{"compound": "InGaZnO4 (IGZO)", "space_group": "P2/m", "system": "vanadium atom occupying a Ga lattice site, Ga and Zn ordered in rows, charge 0, spin 1, about Cs symmetry, nucleus: O with 1 V at 1.89 Å, 2 Zn at 1.98 Å and 1 Ga at 2.15 Å, 1.89 Å from the atom with the most spin", "method": "r2SCAN on HSE06 geometries", "remark": "in a test radical the isotropic part was over 25% off the all-electron value", "isotropic hyperfine interaction with the oxygen-17 nucleus [MHz]": 1.52, "electron–nuclear dipolar coupling constant T for ¹⁷O (A∥ = A_iso + 2T) [MHz]": -2.15}
{"compound": "reaction H2* + Cl* → HCl* + H* on Si-terminated NiSi2(111) precovered with 9.5 Cl per nm²", "system": "lateral cell area: 1.15 nm²", "method": "r2SCAN+rVV10//rev-vdW-DF2", "remark": "the same calculation in rev-vdW-DF2 missed its lab check on clean surfaces' barriers; the surface itself rearranges; the barrier may be too high, as the path starts above the reactants' lowest state; the layer rearranges into a higher form than its reference, and a lower one may exist; DFT didn't follow the whole path", "ETS − EIS, with the reactants adsorbed separately as the initial state [eV]": 1.93, "reverse barrier referenced to the products adsorbed separately [eV]": 2.09}
{"compound": "zircon-type hafnium silicate", "system": "Al–H complex (Al_Si–H_i), charge -1, spin 1/2, about C1 symmetry, nucleus: O with 1 Si at 1.64 Å and 2 Hf at 2.10 to 2.32 Å, 1.92 Å from the atom with the most spin", "method": "hybrid DFT (HSE06)", "remark": "this charge is never the stable one", "principal component of A(¹⁷O) with the smallest absolute value [MHz]": -36.1, "oxygen-17 hyperfine interaction tensor eigenvalue with the middle absolute value [MHz]": -36.8, "¹⁷O HFC principal value Aii (greatest in magnitude) [MHz]": -98.7, "core-polarisation term of the isotropic ¹⁷O HFCC [MHz]": 16.7}
{"compound": "fluorinated α-Al2O3(0001) with 10.2 F/nm²", "system": "reaction Al(NMe2)2* + F* + Ga(NMe2)3(g) → Al(NMe2)3* + GaF(NMe2)2(g) at a top Al atom (originally bonded to 3 F and 3 O), on a reconstructed surface, cell area 1.37 nm²", "method": "rev-vdW-DF2//r2SCAN+rVV10", "remark": "not checked against measurements; a state may be metastable; the surface has many rebuilt forms, and lower ones may exist", "energy change on ligand uptake [eV]": 0.89}
{"compound": "monoclinic HfO2", "space_group": "P21/c", "system": "Ca on Hf's site next to a vacancy of O, charge -1, spin 1/2, on the O site with 3 Hf at a mean 2.08 Å, about C1 symmetry, nucleus: O with 3 Hf at 2.06 to 2.11 Å, 2.11 Å from the atom with the most spin", "method": "PBEsol on HSE06 geometries", "isotropic hyperfine interaction with the oxygen-17 nucleus [MHz]": -5.25, "electron–nuclear dipolar coupling constant T for ¹⁷O (A∥ = A_iso + 2T) [MHz]": -2.95, "integrated spin magnetization in the atom's Voronoi volume [electrons]": 0.052}
{"compound": "gas-phase dissociative electron attachment e⁻ + P(NH2)(OtBu)2 → P(OtBu)2⁻ + NH2", "method": "B2GP-PLYP-D3(BJ)//ωB97X-D3(BJ)", "remark": "not checked against measurements", "0 K thermochemical limit for the reaction [eV]": 2.98}
{"compound": "amorphous Ga2O3", "system": "Ga atom (bonded to 4 O at 1.82 to 1.86 Å) (the lower in coupling of 2 such), defect-free quenched configuration #8", "method": "r2SCAN with semicore states", "remark": "such values missed their lab check; a learned potential made the glass", "gallium-71 quadrupolar coupling C_Q [MHz]": -14.8}
{"compound": "bare Rh(111)", "system": "band of the N-H stretch of NH bonded to N and two Rh (one mode per cell) at the reacting site after the step N2H4 → NHNH2* + H* (N2H4 dissociates at a bond to H), 1.0 nm² cell", "method": "DFT (PBEsol)", "remark": "not checked against measurements; the product may have lower forms", "infrared intensity per cell for polarization perpendicular to the surface [km/mol]": 4.9}
{"compound": "Al3Sc (scandium trialuminide)", "space_group": "Pm-3m", "system": "Si randomly substituted for Al, concentration 8% on the aluminum sublattice, 5.8 per 100 sites overall, frozen ions, orientationally averaged", "method": "r2SCAN + Kubo-Greenwood on PBEsol geometries", "residual (zero-temperature) resistivity [μΩ cm]": 11.6, "concentration-normalised residual resistivity of the defects [μΩ cm per % of sites]": 2.0}
{"compound": "HfF4(100) slab with one more HfF4 unit", "system": "reaction Hf(CO)* + 4 F* → HfF4(CO)(g) at the added Hf atom (originally bonded to 6 F), A = 1.52 nm² per surface cell", "method": "HSE06-D3(BJ)//r2SCAN+rVV10", "remark": "not checked against measurements", "desorption energy (E_des) of the etch product [eV]": 1.90}
{"compound": "aqueous Si-O scission with HF as the etching species (SiF3-OSiH3 cluster for SiO2)", "system": "plus 6 explicit H2O, etchant conc. 1 M, proceeding associatively", "method": "ωB97M-V/C-PCM//B3LYP-D4", "remark": "this method missed its lab check; rough, as its top isn't a saddle", "overall free-energy barrier ΔG‡ (25 °C, largest climb from the reactants or any earlier minimum) [kJ/mol]": 47.8, "decadic logarithm of the Eyring–Polanyi rate per bond in s⁻¹ at 25 °C with etchant at 1 mol dm⁻³": 4.4}
{"compound": "otherwise clean InAs(001)-β2(2×4) surface", "system": "reaction C2H5* + H* → C2H6(g) (recombinative desorption) at a threefold atom at the trench's edge and the dimer atom that it bears (In-C2H5 and As-H), lateral cell area of 2.96 nm²", "method": "HSE06-D3(BJ)//r2SCAN+rVV10", "remark": "not checked against measurements", "net reaction energy to the desorbed, separated products [eV]": -0.19, "energy of reaction to the adsorbed products (desorption not included) [eV]": -0.56, "E_des of the gaseous product [eV]": 0.37}
{"compound": "reactant complex of the gas-phase abstraction SiH(N(CH3)2)3 + Cl → SiH(N(CH2)(CH3))(N(CH3)2)2 + HCl", "system": "spin multiplicity 2", "method": "ωB97X-D3(BJ)", "total spin population on the atoms of the first reactant": 0.49}
{"compound": "wurtzite gallium nitride", "space_group": "P6_3mc", "system": "Cd–Cd complex (Cd_Ga–Cd_Ga), charge +1, spin 3/2, about C1 symmetry, nucleus: Cd with 4 N at 2.11 to 2.19 Å, part of the defect, 2.14 Å from the atom with the most spin", "method": "r2SCAN on HSE06 geometries", "remark": "the isotropic part lacks core polarization", "isotropic hyperfine parameter a(¹¹¹Cd) [MHz]": 161, "b(¹¹¹Cd) [A∥ = a + 2b] [MHz]": 3.20}
{"compound": "α-cristobalite SiO2(101) surface with 4.9 single silanol groups per nm²", "system": "band of the Si-O stretch of OH bonded to Si (mixed with the bend of OH bonded to Si; motion of the slab's own bonds; the higher in wavenumber of 2 such; one mode per cell) at the reacting site before the step O-SiMe3* + SiH(NMe2)3 → O-SiH(NMe2)2* + SiMe3(NMe2) (earlier: SiMe3(NMe2) binds at O-H and loses NMe2 as HNMe2), A_cell = 1.6 nm²", "method": "rev-vdW-DF2", "bond length averaged over the stretching bonds [Å]": 1.645}
{"compound": "Ge(111), with one H on each top Ge atom, after adsorbing 2.4 HCl per nm²", "system": "1.25 nm² cell", "method": "r2SCAN+rVV10", "remark": "a rebuilt layer, which a real surface needn't reach", "mean net Bader charge before modification, lifted surface Ge atoms bonded to 2 added H atoms [e]": 0.00, "mean Bader charge on the modified surface, lifted Ge bonded to 2 added H [e]": 1.02, "average length of the intact Ge–Ge back bonds before surface modification, for a lifted surface Ge that binds 2 added H [Å]": 2.438, "post-modification mean bond distance of intact back bonds to Ge for lifted surface Ge coordinated by 2 added H [Å]": 2.418}
{"compound": "SiHCl3 adsorbed on Si-terminated NbSi2(10-12) precovered with 3.9 N(CH3)2 per nm²", "system": "1.53 nm² cell", "method": "RPBE//rev-vdW-DF2", "remark": "the same calculation in rev-vdW-DF2 missed its lab check on clean surfaces", "adsorption energy E_ads (negative = bound) [eV]": 0.25}
{"compound": "a single Hf adatom at a close-packed step of Ni(100)", "method": "transition-state theory on r2SCAN+rVV10 with RPBE's prefactor", "remark": "this method missed its lab check on barriers; the adatom is metastable, as it's lower once it enters or rearranges the surface; the prefactor is assumed, and may be tenfold off", "rate constant k(25 °C) per path for descent of the step by the exchange mechanism [s⁻¹]": 47, "rate constant k(100 °C) per path for descent of the step by the exchange mechanism [s⁻¹]": 6300, "rate constant k(250 °C) per path for descent of the step by the exchange mechanism [s⁻¹]": 1.6e+06, "rate constant k(400 °C) per path for descent of the step by the exchange mechanism [s⁻¹]": 3.6e+07}
{"compound": "Si0.5Ge0.5(100)-(2×1) surface, each dimer atom capped by one F", "system": "etch step F2(g) → F (on a further Ge) + F (on its neighbour Si and the site's own Ge), with the surface's Si-Ge (the named bond) parted (the first reaction of F2 near the Ge-Si back bond of (*Si)2(*SiF)GeF), near the site: one Si atom starts bonded to Si at 2.35, Ge at 2.39, Ge at 2.40, Ge at 2.40 Å, 1.22 nm² cell", "method": "transition-state theory on HSE06-D3(BJ)//r2SCAN+rVV10", "remark": "r2SCAN+rVV10 missed its lab check on barriers; another bond may react more easily; one random arrangement of the alloy", "log10 of the gas-surface reaction rate per open site in s⁻¹ at 1 Torr and 25 °C, gas phase as the initial state": 1.0, "log10 of the gas-surface reaction rate per open site in s⁻¹ at 1 Torr and 250 °C, gas phase as the initial state": 1.9, "log10 of the gas-surface reaction rate per open site in s⁻¹ at 1 Torr and 600 °C, gas phase as the initial state": 2.6}
{"compound": "PtAl2", "space_group": "Fm-3m", "system": "Mg on Al's site", "method": "PBEsol on r2SCAN geometries", "remark": "not checked against measurements", "dissolution energy of Mg with elemental bulk Mg and Al as reference states [eV]": 0.54}
{"compound": "HfZrO4 (HZO)", "space_group": "Pc", "system": "La–N complex (La_Hf–N_O), polar orthorhombic phase, Hf and Zr in alternate (001) planes, charge 0, on the O site with 2 Hf at 2.12 to 2.24 Å and 2 Zr at 2.15 to 2.26 Å, atom: N with 1 O at 1.52 Å, 1 Hf at 2.14 Å, 2 Zr at 2.14 to 2.40 Å and 1 La at 2.50 Å, part of the defect", "method": "r2SCAN ΔSCF", "remark": "such values missed their lab check", "N 1s XPS chemical shift vs. N on the O site (q = -1) [eV]": 3.01, "initial-state term of ΔEB(N 1s) (reference: N on the O site, defect charge -1) [eV]": 2.72, "final-state screening term in ΔEB(N 1s) relative to N_O(q = -1) [eV]": 0.29}
{"compound": "amorphous 3:2:1 indium-gallium-zinc oxide", "system": "O atom (bonded to 2 In and 2 Ga; 3.94 Å from the defect) at interstitial H (charge -1; as H on metal; nearest metals Ga at 1.7 Å, Ga at 1.9 Å, Ga at 2.8 Å, Ga at 2.9 Å and In at 3.3 Å)", "method": "LAK on r2SCAN geometries", "remark": "such values missed their lab check; a learned potential made the glass; usually not the lowest form at this charge", "NQCC C_Q for ¹⁷O [MHz]": 0.96}
{"compound": "β-Si3N4 (10-10) surface without adsorbates", "system": "C atom (bonded to 3 H and C) of intact adsorbed acetic acid, adsorption density 0.76 nm⁻²", "method": "r2SCAN ΔSCF on r2SCAN+rVV10 geometries", "remark": "not checked against measurements; at best metastable, as a reacted form is lower; a bond of the surface opens", "ΔBE(C 1s) vs. C bonded to 3 H and C in AcOH(g) [eV]": -1.65, "ΔBE_initial-state(C 1s) vs. C bonded to 3 H and C in AcOH(g) [eV]": -0.38, "relaxation contribution to the C 1s chemical shift, referenced to carbon bonded to 3 H and one C in the free AcOH molecule [eV]": -1.27}
{"compound": "gallium antimonide-I", "system": "interstitial Cu (Cu_i), defects of charge +1, ignoring scattering from mobile carriers", "method": "PBEsol (partly with r2SCAN force constants) + T-matrix and Boltzmann transport", "remark": "the same calculation in r2SCAN missed its lab check on dopants that give free carriers; the defect's scattering is probably a little low; the host's gap nearly or wholly closes in this functional", "κph (T = 300 K, n_def = 1 × 10¹⁷ cm⁻³) [W/m·K]": 29.9, "lattice thermal conductivity κL (300 K, 1e18 defects/cm³) [W/m·K]": 29.6, "phonon thermal conductivity at room temperature and a defect density of 1 × 10¹⁹ cm⁻³ [W/m·K]": 27.4, "κ_latt(300 K) at a defect concentration of 1×10²⁰ cm⁻³ [W/m·K]": 18.8, "300 K lattice thermal conductivity at a defect density of 1E21 cm-3 [W/m·K]": 8.88}
{"compound": "NbN (niobium nitride)", "space_group": "P-6m2", "system": "Mn diffusion via vacancies, at a N lattice site with a paired N vacancy, rich limits bounded by the pure elements or by spontaneously forming vacancies, no competing compounds included", "method": "optB86b-vdW on r2SCAN geometries", "remark": "the same calculation in r2SCAN missed its lab check; an upper bound; a lower path may be missing; diffusion in real samples may be far faster", "Ea for diffusion, equilibrium cv, Nb-rich [eV]": 4.52, "Ea for diffusion, equilibrium cv, N-rich [eV]": 7.19}
{"compound": "amorphous HfO2 film with Ti3AlC(001) top and bottom electrodes", "system": "C atom (bonded to 6 Ti at 2.07 to 2.12 Å; 2.9 Å from the defect's centre; 2.0 Å into the electrode from the electrode's outer plane) at interstitial H (4.0 Å into the electrode from the electrode's outer plane) in a stack", "method": "DFT (r2SCAN)", "remark": "one small model of the interface; the stack's own moments are left out", "q_Bader(C) in the ground state [e]": -2.30}
{"compound": "parallel bilayer of CdI2-type ZnBr2 on HfSe2 midway between AbC AbC and AbC BcA stacking", "system": "stacking listed bottom to top, anions in uppercase, layers strained to a common in-plane lattice constant", "method": "HSE06-D3(BJ) on r2SCAN+rVV10 geometries", "remark": "not checked against measurements; sensitive to the layer spacing, which this method didn't relax", "relative energy with respect to AbC AbC stacking [meV per unit cell]": 23.80}
{"compound": "Ti/Cu(111) (single adatom, B step, triangular microfacet)", "method": "RPBE", "remark": "the same calculation in r2SCAN+rVV10 missed its lab check on metal adatoms", "ΔE_ads at the bottom of the step, from the free atom (negative for exothermic adsorption) [eV]": -3.787}
{"compound": "amorphous SrTiO3", "system": "reaction Ti-O + HCl → Ti-Cl + H-O of one molecule with one Ti-O bond, at one 2.12 Å bond picked as typical, with the attacked Ti bonded to 5 O, and the leaving O to 2 Ti and 2 Sr at angles of 97°, 100° and 134° to the bond", "method": "PBE0-D3(BJ) on r2SCAN+rVV10 geometries", "remark": "the same calculation in r2SCAN+rVV10 missed its lab check on reaction energies; a learned potential made the glass; other bonds change too; the search is unsure in glasses with a metal; the molecule falls apart with no barrier", "reaction energy relative to the gas-phase molecule and the pristine glass (negative = exothermic) [eV]": -0.36}
{"compound": "Ti2AlN", "space_group": "P6_3/mmc", "system": "migration of the Fe interstitial", "method": "RPBE on r2SCAN geometries", "remark": "not checked against measurements", "in-plane migration barrier, (001) plane [eV]": 0.31, "upper bound on the barrier to 3D long-range migration, Em [eV]": 4.68, "highest saddle-point energy along the Fe diffusion path relative to bulk Fe [eV]": 2.22}
{"compound": "amorphous ternary oxide containing indium and gallium in a mole ratio of 1 to 2", "system": "O atom (neighbours Ga at 1.84 Å (which has 4 O), Ga at 2.08 Å (5 O), In at 2.11 Å (6 O)), undefected host, quenched structure no. 7, broadening width 1 eV, energies corrected to reproduce the experimental peak in ZnO", "method": "LAK with a full core hole on r2SCAN geometries", "remark": "such values missed their lab check; a learned potential made the glass", "O K-edge absorption onset at a cross section of 0.25 Mb [eV]": 532.03, "O K-edge XAS centroid (528–548 eV) [eV]": 538.39, "E_peak (O K-edge XAS, peak 1 of 3) [eV]": 535.1, "photon energy of O K-edge absorption peak 2 of 3 [eV]": 538.0, "O K-edge absorption peak energy (3rd of 3 peaks) [eV]": 541.3}
{"compound": "InAl3As4", "space_group": "P-43m", "system": "Li atom occupying an Al lattice site (Li_Al), chemically ordered alloy", "method": "hybrid DFT (HSE06)", "remark": "may be too deep; not converged with the cell's size", "no-phonon line energy for electron trapping by the defect in charge state -1 [eV]": 1.55, "Franck–Condon relaxation energy on electron trapping by the -1 charge state [eV]": 0.32, "average phonon energy for electron capture in charge state -1 [meV]": 30, "Huang–Rhys factor S (lower bound, electron capture, q = -1)": 10.5, "classical NMP barrier (e⁻ capture, initial charge state -1) [eV]": 1.18, "photoluminescence peak energy for radiative recombination of a conduction-band electron with the defect in charge state -1 [eV]": 1.23}